Calculated properties

When InN (P63mc, #186) is calculated with r2SCAN, the ΔHf is -0.09 eV/atom. In experiments on InN (wurtzite, P63mc), the formation enthalpy is -4.6 kcal/mol (298 K).